transition-state theory on rev-vdW-DF2//r2SCAN+rVV10 gives the reaction O-V(NEtMe)3* → O-V(NEtMe)(NMeCHMe)* + HNEtMe (hydrogen transfer between ligands; following O-H* + V(NEtMe)4 → O-V(NEtMe)3* + HNEtMe; the grafted V is bonded to one O of the surface) on α-cristobalite SiO2(101) with 4.9 single silanols per nm² (1.63 nm² cell) (remark: not checked against measurements) a log10 of the rate constant of crossing the barrier in s⁻¹ (100 °C) of -8.1, a log10 of the rate constant of crossing the barrier in s⁻¹ (200 °C) of -3.8, a log10 of the rate constant of crossing the barrier in s⁻¹ (300 °C) of -0.9 and a log10 of the rate constant of crossing the barrier in s⁻¹ (400 °C) of 1.1. r²SCAN predicts that an O atom (bonded to 1 Ga and 3 Zn; 3.44 Å from the defect) at an O vacancy holding two H (charge +2; as one H on metal and a hydroxyl; the missing O was bonded to 2 Ga and 1 Zn; nearest metals Zn at 1.7 Å, Ga at 1.8 Å, Ga at 3.1 Å, Ga at 3.3 Å and Ga at 3.3 Å) in a-GaZnO (Ga:Zn = 2:1) (remark: not checked against measurements; a learned potential made the glass; includes a lasting rearrangement of the glass; without the cell's charged background, about 0.2 eV higher per unit of positive charge; with the core hole its sign may differ) has an initial-state O 1s binding-energy shift (relative to its element's mean in the defect-free film) of -0.27 eV and an initial-state O 1s binding-energy shift (relative to the same atom without the defect) of 0.41 eV. r2SCAN on HSE06 geometries gives the Ba–W complex ($\mathrm{Ba_{Hf}}$–$\mathrm{W_{Hf}}$) in m-HfO$_2$ (charge +1, spin 1/2, about C1 symmetry, nucleus: Ba with 8 O at 2.41 to 3.27 Å, part of the defect, 4.43 Å from the atom with the most spin) (remark: a lower, rearranged state exists; the isotropic part lacks core polarization) an isotropic ¹³⁷Ba hyperfine coupling a of 86.8 MHz and an axial ¹³⁷Ba hyperfine coupling b (A∥ = a + 2b) of 28.6 MHz. HSE predicts that a La substitutional on Zr ($\mathrm{La_{Zr}}$) in zircon (ZrSiO$_4$) (charge 0, spin 1/2, about C1 symmetry, nucleus: Si with 4 O at 1.61 to 1.66 Å, 2.86 Å from the atom with the most spin) (remark: the defect's images may have set the spin's place; the isotropic part lacks core polarization) has an isotropic ²⁹Si hyperfine coupling a of 12.8 MHz and an axial ²⁹Si hyperfine coupling b (A∥ = a + 2b) of -0.55 MHz. r2SCAN+rVV10 predicts that initially clean GaN(10$\bar{1}$0) after adsorption of 4.1 H atoms per nm² (0.99 nm^2 surface supercell) has a mean Bader charge before the modification (surface Ga bonded to 1 H of the added atoms) of 1.55 e, a mean Bader charge after the modification (surface Ga bonded to 1 H of the added atoms) of 1.52 e, a mean length of the intact back bonds to N before the modification (surface Ga bonded to 1 H of the added atoms) of 1.867 Å and a mean length of the intact back bonds to N after the modification (surface Ga bonded to 1 H of the added atoms) of 1.962 Å. HSE06 on r2SCAN geometries predicts that an O atom (bonded to 4 In at 2.12 to 2.25 Å) in amorphous In2O3 (defect-free, quenched sample 7) (remark: such values missed their lab check; a learned potential made the glass) has a quadrupole coupling C_Q of ¹⁷O of 1.40 MHz. r2SCAN-D4/SMD//B3LYP-D4 predicts that the aqueous cleavage of the Si-Si bond of SiH$_2$-Si on an edge of a ten-atom silicon cage capped with H, as on a (100) face (a cluster model of silicon), by F⁻ with NH$_4$⁺ (3 additional explicit water molecules, 1 M preassociated etchant, associative pathway) (remark: this method missed its lab check) has a Gibbs energy of the reactant complex relative to the separated reactants (25 °C) of 28.4 kJ/mol, a Gibbs energy of the first transition state relative to the separated reactants (Si-F forms, 25 °C) of 59.8 kJ/mol, a Gibbs energy of the first intermediate relative to the separated reactants (adduct, 25 °C) of 54.5 kJ/mol, a Gibbs energy of the second transition state relative to the separated reactants (Si-Si breaks, 25 °C) of 99.2 kJ/mol, a Gibbs energy of the second intermediate relative to the separated reactants (with the bond broken and a new group on the center, 25 °C) of 80.8 kJ/mol and a Gibbs energy of the third transition state relative to the separated reactants (Si-O forms and H transfer, 25 °C) of 92.0 kJ/mol. RPBE//rev-vdW-DF2 predicts that loss of CH$_3$ from adsorbed Ti(CH$_3$)Cl$_3$, giving TiCl$_3$* and CH$_3$*, on Al-terminated Al$_3$Ti(110) already carrying 3.6 CH$_3$CH(CH$_2$)CH$_3$ per nm² (cell cross-section 1.4 nm^2) (remark: the barrier may be too high, as the path starts above the reactants' lowest state; the layer rearranges into a higher form than its reference, and a lower one may exist; a lower path may have been missed; DFT didn't follow the whole path) has an energy of the transition state relative to the gas-phase reactant of 2.78 eV. HSE06 ΔSCF gives a Si atom (bonded to 1 H at 1.45 Å and 3 O at 1.62 to 1.65 Å; bonded to the added H; 1.9 Å into the amorphous SiO2 from the interface) at a regular Si-Si bond with added 2 H (charge 0; 1.2 Å into the amorphous SiO2 from the interface) in a stack of SiO$_2$-on-silicon system with (001) substrate orientation (remark: atoms' shifts narrowly missed their lab check; one small model of the interface; the frozen core made Si's shifts 12% too large in test molecules; includes this model's interface dipole) a core-level Si 2p binding-energy shift (relative to the mean line inside the Si without the defect) of 3.20 eV. PBE0-D3(BJ) on r2SCAN+rVV10 geometries gives one N2 molecule in borosilicate glass with an atomic ratio B:Si = 4:15 (modeled as Si$_{30}$B$_8$O$_{72}$) (at the minimum-energy site of one simulation cell, centre 3.21 Å from the closest atom of the guest-free glass, closest contact N···B = 3.11 Å) (remark: not checked against measurements; the glass is a bond-switching model) a solution energy (from the free gas, negative if bound) of -0.32 eV. r2SCAN with half a core hole gives an O atom (neighbours Ga at 1.81 Å (which has 4 O), In at 2.11 Å (6 O), In at 2.15 Å (5 O)) in amorphous 2:3:1 indium-gallium-zinc oxide (pristine, quenched model 8, 1 eV broadening, energies calibrated against the measured ZnO peak) (remark: such values missed their lab check; a learned potential made the glass) an onset of the O K-edge absorption (where the cross-section reaches 0.25 Mb) of 532.13 eV, a centroid of the O K-edge absorption (over 528 to 548 eV) of 538.59 eV, a peak energy of the O K-edge absorption (1st of 3 peaks) of 534.4 eV, a peak energy of the O K-edge absorption (2nd of 3 peaks) of 538.5 eV and a peak energy of the O K-edge absorption (3rd of 3 peaks) of 541.8 eV. DD-PBE0 on HSE06 geometries gives a Si substitutional on P ($\mathrm{Si_{P}}$) in GaP (charge 0, spin 1/2, about Cs symmetry, nucleus: Si with 4 Ga at 2.36 to 2.45 Å, part of the defect and with the most spin) (remark: probably depends on the cell's size; sensitive to the k-mesh; the isotropic part lacks core polarization) an isotropic ²⁹Si hyperfine coupling a of -3.40 MHz and an axial ²⁹Si hyperfine coupling b (A∥ = a + 2b) of -23.7 MHz. GGA-PBEsol predicts that grain-boundary diffusion of S along the (11$\bar{2}$4)[1$\bar{1}$00] symmetric tilt boundary of hcp Ru (remark: the same calculation in r2SCAN missed its lab check) has a migration barrier of the pair of substitutional S and a vacancy on Ru sites (along [1-100]) of 2.39 eV, a migration barrier of the S interstitial or interstitialcy (along [1-100]) of 2.18 eV and a migration barrier of the S interstitial or interstitialcy (along [22-4-3]) of 2.16 eV. r²SCAN gives a Si vacancy with added 2 H near the interface of HfO2/SiO2 on Si(001) (3.0 Å into the Si from interface 1, the upper (001) face of Si against SiO2) (remark: one site in one model; shallow levels aren't counted) a stable charge with the Fermi level at the VBM of Si of 0.00 e and a stable charge with the Fermi level at the CBM of Si of -1 e. r²SCAN predicts that an O atom (bonded to 2 Ga and 1 Zn; 2.77 Å from the defect) at interstitial H (charge +1; as a hydroxyl; nearest metals Zn at 2.6 Å, Zn at 2.6 Å, Zn at 2.7 Å, Zn at 3.1 Å and Ga at 3.4 Å) in a-GaZnO (Ga:Zn = 1:5) (remark: such values missed their lab check; a learned potential made the glass; includes a lasting rearrangement of the glass) has a quadrupole coupling C_Q of ¹⁷O of 5.02 MHz and a field-gradient asymmetry η of 0.85. rev-vdW-DF2 predicts that an ordered monolayer of the phosphonic acid C11H25O4P (R-PO(OH)2 → RPO3H* + ½ H2, R = 11-hydroxyundecyl) on bare Au(111) (remark: not checked against measurements; without the herringbone reconstruction; a small difference, which magnifies errors) has a reaction energy per added molecule (on going from 3.43 to 3.92 per nm², negative if favourable) of -1.3 eV and a reaction energy per added molecule (on going from 3.92 to 4.58 per nm², negative if favourable) of -1.9 eV.